First-principles data

LDA predicts that Ga₄NP₂As [Pmm2, No. 25] has an enthalpy of formation of -0.38 eV atom⁻¹.
HSE06 predicts that CSe₂ [Pnma, No. 62] (remark: doubtful: it includes the strain energy of another functional's geometry) has an enthalpy of formation of 0.72 eV atom⁻¹.
PBEsol predicts that Ba₆TiO₈ [Fm3̄m, No. 225] has an enthalpy of formation of -2.76 eV atom⁻¹.
LDA gives Zn6SnS3Se4 [Cm] (remark: doubtful: it includes the strain energy of another functional's geometry) an enthalpy of formation of -0.47 eV atom⁻¹.
optB88-vdW gives SrNi₂Ga₂ [Fddd, No. 70] (remark: doubtful: it includes the strain energy of another functional's geometry) an enthalpy of formation of -0.46 eV atom⁻¹.
AM05 gives OsNiF6 [R-3] (remark: doubtful: it includes the strain energy of another functional's geometry) an enthalpy of formation of -1.62 eV atom⁻¹.
TPSS gives Sr₂ZnH₆ [I4/mmm, No. 139] (remark: doubtful: it includes the strain energy of another functional's geometry) an enthalpy of formation of -0.41 eV atom⁻¹.
PBEsol gives Ti₂Ta₂Nb₂C₃ [C2/m, No. 12] an enthalpy of formation of -0.63 eV atom⁻¹.
PET-OMAD-S+D3(BJ) (machine-learned potential) gives In5GaSe6 [Cm] an enthalpy of formation of -0.44 eV atom⁻¹.
LDA gives Rb3K2AgSb2 [R-3m] (remark: doubtful: it includes the strain energy of another functional's geometry) an enthalpy of formation of -0.47 eV atom⁻¹.
PBEsol predicts that Mo₅Cu [C2/m, No. 12] has an enthalpy of formation of 0.31 eV atom⁻¹.
PBEsol gives GaGeBi2 [Fm-3m] an enthalpy of formation of 0.17 eV atom⁻¹.